[HSE06@PBE] BiSbSe2Te [R3m], sheet, 1 layer: ionization potential = 5.83 eV
[HSE06@PBE] ordered PbS0.5Se0.5 (11-20) surface [#156], 10.1 Å film: ionization potential = 4.75 eV
[DFT-LDA] B3N2P (100) surface [#44], 4.1 Å film: ionization potential = 6.09 eV
[r2SCAN meta-GGA] β-Si3N4 (0001) surface, 4.4 Å film: ionization potential = 6.03 eV
[PBE0@PBE] zinc-blende CdSe [F-43m], (110) surface, 8.6 Å film: ionization potential = 6.64 eV [measured: CdSe (wurtzite, P63mc): ionisation energy = 6.62 eV ((110) face, photothreshold)]
[DFT (PBE)] B2NP (11-20) surface [#160], 5.8 Å film: ionization potential = 5.38 eV
[DFT (PBEsol)] ordered WTe1.5S0.5, freestanding sheet (remark: doubtful): ionization potential = 4.65 eV
[r2SCAN meta-GGA] BN [#187], freestanding sheet, 3 layers: ionization potential = 6.00 eV
[HSE06 hybrid DFT] fluorite-type BaF2 (111) surface, 7.2 Å film: ionization potential = 8.71 eV
[HSE03] CdBiS2Br (100) surface [#12], 13.2 Å film: ionization potential = 5.52 eV
[rev-vdW-DF2] CdTeMoO6 [#113], freestanding sheet, 2 layers: ionization potential = 8.21 eV
[DFT (PBE)] Be3CdS2Te2 (11-20) surface [#160], 9.8 Å film: ionization potential = 5.32 eV
[LDA+U] TiO2 (titanium oxide) [#152], (10-11) face, 7.8 Å film: ionization potential = 8.06 eV [measured: TiO2 (phase not stated): ionisation energy = 7.3 eV]
[DFT (PBE)] ordered HgS0.5Se0.5 (11-20) surface [#156], 8.7 Å film: ionization potential = 5.64 eV
[DFT (PBEsol)] anhydrite (CaSO4) [#63], (001) face, 7.0 Å film: ionization potential = 7.20 eV
[DFT-LDA] ordered AlSe0.5S0.5, V_S^0 in a sheet, 36-atom cell: ionization potential = 5.79 eV
[rev-vdW-DF2] GeBrI [#156], freestanding sheet, 1 layer (remark: doubtful): ionization potential = 6.17 eV
[r2SCAN meta-GGA] Al2S3 (aluminum sulfide) [#167], (10-10) face, 3.5 Å film: ionization potential = 6.55 eV
[DFT-LDA] ScInO3 [R3c], (11-20) surface, 10.8 Å film: ionization potential = 6.95 eV
[DFT (PBEsol)] GeSi2C2Sn (010) surface [#8], 3.4 Å film: ionization potential = 5.05 eV
[DFT-LDA] tetragonal YPO4 (110) surface, 4.9 Å film: ionization potential = 7.65 eV
[DFT (PBE)] alpha-SnS (010) surface [#62], 4.0 Å film: ionization potential = 5.10 eV [measured: SnS (Pnma): ionisation energy = 4.71 eV (single crystal, 300 K, XPS)]
[HSE06 hybrid DFT] In2AlPSb2 (010) surface [#8], 6.6 Å film: ionization potential = 5.37 eV
[PBE+D3(BJ)] C (110) surface [#227], 3.8 Å film, hydrogen-capped: ionization potential = 3.86 eV